Simulation summary

HISS gives yttrium replacing hafnium in HfZrO4 (HZO) [Pc, no. 7] (total magnetization (μB): 1 for q = 0, 0 for q = -1) (remark: the same atoms are lower as another defect; the host itself traps this carrier about as well; this method missed its lab check) a transition level ε(−/0) measured from the VBM of 1.07 eV and a transition level ε(−/0) measured down from the CBM of 5.42 eV.